Simulation summary

According to r²SCAN, TiIrGa (space group #189) has a formation energy of -0.9 eV/atom.
According to r2SCAN+rVV10, NaGaCl4 (space group I-42m) has a static dielectric constant of 8.